First-principles data

RbNaGeF6 (space group P3m1); HSE06@PBE; computed band-gap energy: 7.97 eV
RuIr4Co3 (space group P2), +2.25% shear, axes [001] and [010]; DFT (PBE); magnetic moment per atom: 0.59 μ_B/atom
Mg3Zn5O8 (space group P3m1), +4.5% shear, axes [11-20] and [0001]; PW91; hole effective mass m_h* harmonically averaged over directions: 0.943 m₀
K2AuAs (space group Cmcm), ε_biax = +2% in the (001) plane; DFT (PBEsol); electron effective mass m*: 0.26 m₀
PbZrO3 (space group P4mm); DFT (PBEsol) (remark: without LO-TO splitting); maximum zone-center phonon frequency (no LO-TO splitting): 554 cm-1
RuPdSi2 (space group P21); PET-OMat-S (machine-learned potential) (remark: without LO-TO splitting); maximum zone-center phonon frequency (no LO-TO splitting): 376 cm-1
TiZr2NbN4 (space group Cmmm); PET-MAD-S 1.6 (machine-learned potential); incompressibility: 233 GPa
Cd2PI (space group R3m); RPBE (remark: doubtful: the gap is so narrow that the bands may be inverted); hole effective mass m_h* harmonically averaged over directions: 0.136 m₀
As4P3Cl3 (space group Pc); HSE06@PBE; computed minimum direct band gap: 1.279 eV
ZrTi3N4 (space group R-3m), ε_biax = +3% in the (0001) plane; DFT (PBE); mean density of states in a window of roughly ±0.2 eV centred on E_F: 0.434 states/eV per atom; E(ε) − E(0): 26.22 meV/atom; ⟨σ_∥⟩ (tension positive): 13.33 GPa
In2GaAlO6 (space group P-6m2), at a pressure of 4 GPa; r2SCAN meta-GGA; electron effective mass m*: 0.27 m₀
PtCu3As2 (space group P-4m2); WC; mean density of states in a window of roughly ±0.2 eV centred on E_F: 0.386 states/eV per atom
Li2IrCd (space group F-43m); r2SCAN meta-GGA; lowest Γ-point phonon frequency excluding acoustic modes (imaginary reported as negative): 137.2 cm-1
Cu2MnF8 (space group P21/c); PBE+U; volume: 12.2 Å³/atom
Lu3Fe2Si3 (space group Cmcm); DFT (PBE); heat of formation: -0.70 eV/atom
ZnSnO2 (space group P4mm); HSE06@PBE; computed band-gap energy: 2.33 eV